{"compound": "cubic yttrium sesquioxide", "space_group": "#206", "system": "Bi replacing Y (Bi_Y), charge -1, spin 1/2, on the Y site with 6 O at a mean 2.28 Å, about C3 symmetry, nucleus: Y with 6 O at 2.19 to 2.38 Å, 3.56 Å from the atom with the most spin, mean of 3 alike", "method": "HSE06", "remark": "this charge is never the stable one; the isotropic part lacks core polarization", "smallest-magnitude principal value of the ⁸⁹Y hyperfine tensor [MHz]": -0.20, "intermediate-magnitude principal value of the ⁸⁹Y hyperfine tensor [MHz]": 0.68, "largest-magnitude principal value of the ⁸⁹Y hyperfine tensor [MHz]": 0.88}